{"compound": "CsGdZnTe₃", "space_group": "Cmcm, No. 63", "method": "DFT (r2SCAN)", "spin moment of Gd [μB]": 7.02}
{"compound": "C15 GdRh₂", "method": "revPBE+D3", "spin moment of Gd [μB]": 6.98}